Computed values

Within BEEF-vdW, IrRh2Co2Ni3 (Fmmm) (remark: doubtful: it includes the strain energy of another functional's geometry) is found to have an energy of mixing from IrRh2Ni5 and IrRh2Co5 in the I4/mmm structure of -8.085 meV/atom.